compound, symmetry, method, result
orthorhombic Sr₃Mg₄Au₄, Immm, DFT-r2SCAN, modulus of rigidity 20.1 GPa; Young's modulus 53.2 GPa; ν 0.32; theoretical density 6.93 g/cm³; bulk modulus B 48.9 GPa; A_U 0.98
orthorhombic InBO₃ (indium borate), Pnma, DFT-r2SCAN, electron effective mass m* 0.45 m0
monoclinic BiCrO₄F, C2/m, r²SCAN shifted to the HSE06 gap, direct optical absorption onset E_onset at 1 μm⁻¹ 3.60 eV; calculated absorption onset relative to the band gap 0.24 eV; direct optical absorption onset E_onset at 10 μm⁻¹ 3.68 eV; α_dir(589 nm) 0.00 per μm; η_max of an ideal 0.5 μm thick solar cell (direct transitions only) 0.8 %
LaMgZn11, C2/m, DFT-r2SCAN, reflectance at a wavelength of 450 nm 72 %; reflectance at a wavelength of 550 nm 75 %; reflectance at a wavelength of 633 nm 73 %; reflectance at a wavelength of 650 nm 73 %
triclinic Ag₂Zn₂Mo₃O₁₂, P1, r²SCAN shifted to the HSE06 gap, direct optical absorption onset E_onset at 1 μm⁻¹ 3.82 eV; calculated absorption onset relative to the band gap 0.27 eV; direct optical absorption onset E_onset at 10 μm⁻¹ 4.26 eV; α_dir(589 nm) 0.00 per μm; η_max of an ideal 0.5 μm thick solar cell (direct transitions only) 0.4 %
orthorhombic Mn₃Pd₃Au₂, Cmmm, DFT-r2SCAN, Mn 3d PDOS per atom integrated over occupied states 5.4; occupied Mn 3d band center relative to the Fermi level -3.76 eV; Pd 4d PDOS per atom integrated over occupied states 9.4; occupied Pd 4d band center relative to the Fermi level -3.26 eV; Au 5d PDOS per atom integrated over occupied states 9.7; occupied Au 5d band center relative to the Fermi level -5.31 eV
tetragonal Cu₂MnSb, P4/mmm, DFT-r2SCAN, logarithmic volume derivative of the magnetic moment 0.60; bulk modulus B 98.4 GPa
hexagonal TaRuAs, P-6m2, DFT-r2SCAN, real part of the dielectric function at 633 nm 18; imaginary part of the dielectric function at 633 nm 18
monoclinic CdCo₄O₈, C2/m, DFT-HSE06, calculated direct band gap 2.43 eV
monoclinic Ba₄IrSn, C2/c, DFT-r2SCAN, electronic density of states N(E_F) with SO coupling 0.43 per eV per atom
tetragonal La₂Ir₃PdAs₄, P-4m2, DFT-r2SCAN, shortest Ir–As distance 2.46 Å; shortest Pd–As distance 2.57 Å; shortest La–As distance 3.26 Å
orthorhombic HfZr₂NiRu₂Al₃, Amm2, DFT-r2SCAN, Ru 4d PDOS per atom integrated over occupied states 7.4; occupied Ru 4d band center relative to the Fermi level -2.48 eV; Al 3p PDOS per atom integrated over occupied states 2.3; occupied Al 3p band center relative to the Fermi level -3.02 eV